Simulation summary

Formula, Symmetry, System, Functional, Remark, Result
WMoSe2Te2, "P3m1, #156", -2% biaxial strain parallel to (0001), rev-vdW-DF2, -, lattice parameter a 3.350 angstrom; unit-cell edge length c 13.72 angstrom; ρ 8.627 g cm⁻³; mean nearest-neighbor separation 2.601 angstrom; shortest bond length from Se to its first coordination sphere 2.541 angstrom; maximum first-shell bond length around selenium 2.548 angstrom
CuRuMoNi, "F-43m, #216", -, PET-OMat-S (machine-learned potential), -, cell volume per atom 13.2 A^3/atom
CdZnO2, Cm, +1.12% shear strain between [010] and [100], PBE+D3(BJ), doubtful: the gap is so narrow that the bands may be crossed or inverted, calculated bandgap energy 0.08 eV
ScInGa2N4, "Pm, #6", +4.5% strain applied along the [100] axis, GW (G0W0 from PBE), -, "calculated direct gap E_g,dir 1.931 eV"